DFT results

At the HSE06 on r2SCAN geometries level, an In atom (bonded to 5 O; 3.81 Å from the defect) at an O vacancy holding one H (charge -1; as H on metal; the missing O was bonded to 2 In and 1 Ga; nearest metals Ga at 1.6 Å, In at 2.3 Å, Ga at 3.3 Å, In at 3.6 Å and In at 3.7 Å) in amorphous InGaZnO4 of low density (4.75 g/cm³) (remark: such values missed their lab check, which had only other elements; a learned potential made the glass; metals trap two of the electrons, and in HSE06 such forms are almost never as stable as charge +1) shows a nuclear quadrupole interaction constant C_Q(¹¹⁵In) of 250 MHz.